crystal, system, functional, remark, quadrupole coupling C_Q of ¹⁷O [MHz], field-gradient asymmetry η
amorphous InGaZnO4 of low density (4.75 g/cm³), "O atom (bonded to 1 In, 1 Ga and 1 Zn; 3.28 Å from the defect) at an O vacancy (charge +2; the missing O was bonded to 1 In and 3 Zn; nearest metals In at 2.0 Å, Zn at 2.0 Å, Zn at 2.3 Å, Zn at 3.1 Å and Zn at 3.2 Å)", r²SCAN, such values missed their lab check; a learned potential made the glass, 4.34, 0.65